Calculated properties

| compound | symmetry | case | theory | remark | selenium 3d initial-state chemical shift in binding energy, referenced to the perfect lattice and averaged over the 2 atoms in the higher-valued of 2 distinct sets lying 3.7 Å from the centre of the defect [eV] | initial-state shift in W 4f core-electron binding energy (ΔCEBE) from its perfect-crystal value, for a single atom 3.8 Å from the defect center [eV] |
|---|---|---|---|---|---|---|
| 2H-WSe2 | P63/mmc | Cl on Se's site next to a vacancy of Se, 2H polytype, at the measured lattice, charge -1 | DFT (r2SCAN) | such values missed their lab check, which had only other elements | -0.27 | -0.41 |